Task: estimate the DFT-HSE06 result for Sn_Si in magnesium yttrium silicide (Mg2YSi2) (P2/m, monoclinic) (substitution level 1/12).
Answer: mean density of states in a window of roughly ±0.4 eV centred on E_F 0.264 states/eV per atom

Task: estimate the r2SCAN+SOC result for Au_Pt (site 1 of 7) in Ru5Pt7 intermetallic (Cm, monoclinic) (substitution level 1/21).
Answer: mean density of states in a window of roughly ±0.4 eV centred on E_F 0.994 states/eV per atom

Task: estimate the HSE12s result for palladium tin sulfide (Pd3Sn2S2) (I2_13, cubic).
Answer: mean density of states in a window of roughly ±0.4 eV centred on E_F 0.272 states/eV per atom

Task: estimate the WC result for rock-salt HfC (Fm-3m).
Answer: mean density of states in a window of roughly ±0.4 eV centred on E_F 0.144 states/eV per atom

Task: estimate the DFT-r2SCAN result for Zr_Hf in hafnium cobalt boride (Hf2Co6B) (P4/mmm, tetragonal) (substitution level 1/8).
Answer: mean density of states in a window of roughly ±0.4 eV centred on E_F 0.504 states/eV per atom, spin polarization P close to the Fermi level -69.54 %, total spin magnetic moment of the cell 11.85 μB and max. atomic spin moment m_s 0.900 μB

Q: What does HSEsol give for Mg_Cu (next to 4 Al and 4 Cu) in beta1-Cu3Al (Fm-3m, cubic) (substitution level 1/24)?
A: The mean density of states in a window of roughly ±0.4 eV centred on E_F is 0.227 states/eV per atom.

Task: estimate the DFT-HSE06 result for LaYMn2Al6 intermetallic (Fm-3m, cubic).
Answer: mean density of states in a window of roughly ±0.4 eV centred on E_F 0.253 states/eV per atom

Q: What does r2SCAN+rVV10 give for TaCo2Cu intermetallic (P4/mmm, tetragonal)?
A: The mean density of states in a window of roughly ±0.4 eV centred on E_F is 0.277 states/eV per atom.

Task: estimate the DFT-r2SCAN result for V_Cu^{0} in CoCuSnBi intermetallic (P3m1, trigonal) (supercell size: 36 atoms).
Answer: mean density of states in a window of roughly ±0.4 eV centred on E_F 0.622 states/eV per atom

Task: estimate the DFT (LDA) result for sodium cadmium oxide (NaCd15O16) (Im-3m, cubic).
Answer: mean density of states in a window of roughly ±0.4 eV centred on E_F 0.439 states/eV per atom

Q: What does DFT (LDA) give for a neutral Ga-on-Mg antisite (next to 2 Ga and 10 Mg) in Mg14GaSn (P-6m2) (32-atom cell)?
A: The mean density of states in a window of roughly ±0.4 eV centred on E_F is 0.378 states/eV per atom.

Task: estimate the r2SCAN+rVV10 result for a neutral Sc vacancy (14-fold site) in Sc2NiAl (Pmm2) (32-atom cell).
Answer: mean density of states in a window of roughly ±0.4 eV centred on E_F 0.610 states/eV per atom